According to r²SCAN+rVV10, intermetallic CoNi2Cu2 (0001) [P-3m1] (10.2 Å thick) has a magnetic moment of 0.62 μB per atom.
At the vdW-DF2 level, an In dopant on a Si site (site 3 of 3) in niobium silicide Nb5Si3 [Fmmm] (1 out of 12) shows a density of states within about 0.4 eV of the Fermi level of 0.455 states/eV per atom.
According to GGA-PBEsol, a (11-20) slab of cobalt platinum nickel silicide Co3Pt2NiSi3 [P3m1] (5.7 Å thick) has a work function of 4.97 eV.
According to r²SCAN, a neutral Pt-on-Zn antisite defect (5-fold site) in intermetallic Sr2PtZn3Ga4 [P-4m2] (30 atoms per supercell) has a mean outward shift of the defect site's first shell of neighbours of -0.017 Å and a largest shift of a host atom of 0.278 Å.
At the rev-vdW-DF2 level, Bi4 Sb2 Se9 [C2/m] (remark: doubtful: the gap is so narrow that the bands may be inverted) shows a hole mass (harmonic mean over directions) of 0.217 m_e.
At the DFT-LDA level, A15 Zr3Au (remark: doubtful: it includes the strain energy of another functional's geometry) shows a formation energy of -0.39 eV per atom.
At the PET-MAD-S 1.6 (machine-learned potential) level, the rubidium barium cadmium sulfide Rb2BaCd2S4 [C2/m] shows a volume of 31.1 Å³ per atom.
At the r²SCAN level, a neutral Sc-on-In antisite defect in scandium indium oxide Sc4In2O [I4/mmm] (35 atoms per supercell, pure elements as reference) shows a formation energy of 2.98 eV.